LaYInSn (Amm2) | r2SCAN meta-GGA | formation energy from the elements -0.8 eV/atom